r²SCAN-L run on Al1 Ga1 Na2 Se4 in I-4 finished: formation energy per atom = -1.07 eV per atom
HSE06 run on C1 Mo2 N1 Ti2 in Imm2 finished: formation energy per atom = -0.61 eV per atom
PBEsol run on Al3 Ga1 N6 Sc2 in P3m1 finished: me* = 0.46 m₀
HSE06 run on HgP2 in Pna21, -0.75% uniaxial strain along [001] finished: theoretical E_gap = 1.93 eV